DFT results

According to r²SCAN, Co$_{4}$Ni$_{12}$Si$_{31}$ [R3m, no. 160] (NSP calculation) has a heat of formation of -0.38 eV atom⁻¹.
At the r²SCAN level, In$_{7}$Ga$_{8}$Al$_{16}$CrO$_{48}$ [C2, no. 5] (remark: the magnetic order is undecided) shows a net magnetic moment μ of 0.04 μ_B/atom.
At the DD-RSH-CAM with spin-orbit coupling level, ordered MgSe$_{0.5}$S$_{0.5}$ [R$\bar{3}$m, no. 166] shows a theoretical band-gap energy of 3.28 eV.
At the r²SCAN level, Ti$_{4}$AgGaC$_{2}$ [P$\bar{6}$m2, no. 187] (remark: the magnetic order is undecided) shows a max. atomic moment of 0.12 μB, a magnetization of 0.06 T and an unsigned degree of spin polarisation at E$_{F}$ of 23 %.
At the r²SCAN level, the (111) surface of YUPd6 [P4/mmm] shows a surface energy of 1.66 J/m².
According to r²SCAN, ScPtCd [Cmcm, no. 63] has a volume of 18.9 Å3/atom.
According to r²SCAN+rVV10, the (112) surface of CsAuSnS$_{3}$ [P4/mcc, no. 124] has a surface energy of 0.46 J/m².
According to r²SCAN, Rh$_{2}$Al$_{9}$ [P2$_{1}$/c, no. 14] has a shear modulus of 74 GPa and a Young's modulus E of 183 GPa.
At the r²SCAN+rVV10 level, the (22-1) surface of Rb3GdBr6 [C2] shows a surface energy of 0.19 J/m².
According to RPBE, the (01$\bar{1}$8) surface of Ti$_{4}$C$_{2}$ON [R$\bar{3}$m, no. 166] (remark: on (01−18), next to C and Ti) has a DFT-RPBE N$_{2}$ dissociation barrier relative to the adsorbed molecule of 2.02 eV, a RPBE energy barrier for dissociative chemisorption of N$_{2}$(g) of 1.79 eV, a RPBE dissociative adsorption energy of N$_{2}$ (adjacent fragments) of -0.17 eV and a N$_{2}$ dissociation TS energy (RPBE) of 1.789 eV.
Experimentally, ThS (Fm-3m) has a formation enthalpy of -395.4 kJ/mol, or -2.049 eV/atom (298.15 K). At the r²SCAN level, ThS [Fm-3m] shows a heat of formation of -2.04 eV atom⁻¹.
According to the study of a defect (r²SCAN, against HSE06's band edges, with one trapped carrier's self-interaction removed), platinum at the germanium position in MgGeAs$_{2}$ [I$\bar{4}$2d, no. 122] has a defect formation enthalpy at mid-gap E$_{F}$ under the growth conditions most favourable to the defect of 2.80 eV.